First-principles data

compound & space group & system & method & result \\
\hline
Y2Ga2Se & R-3m & - & PET-MAD-S 1.6 (machine-learned potential) & C44 52.29 GPa; Poisson's ratio (Voigt–Reuss–Hill average) 0.230; longitudinal sound velocity vl (polycrystalline) 4.799 km s⁻¹; transverse elastic wave velocity in the polycrystal 2.842 km s⁻¹; Debye temperature from elastic constants 332.6 K \\
Zn2HfGeO6 & R3 & - & DFT-r2SCAN & ΔHf -2.34 eV atom⁻¹ \\
NbCu3Al & Cmcm & - & SG4 & ΔHf -0.07 eV atom⁻¹ \\
UPtSn & P-62m & +1.5% uniaxial strain parallel to [1-100] & mBEEF & calculated energy gap 0.00 eV \\
CdOsF6 & R-3 & - & DFT-r2SCAN & unit-cell parameter a 5.129 angstrom; c 14.85 angstrom; theoretical density 6.135 g/cc; mean nearest-neighbour distance 1.992 angstrom \\
Au4Ag2In3 & C2/m & - & PET-OMAD-S (machine-learned potential) & bulk modulus K 92 GPa \\
Hf2Pt3SSe9 & Cm & - & rev-vdW-DF2 & V/N 22.4 Å³/atom \\
TiAu3 & Pmmn & - & MACE-MPA-0 (machine-learned potential) & ΔHf -0.33 eV atom⁻¹ \\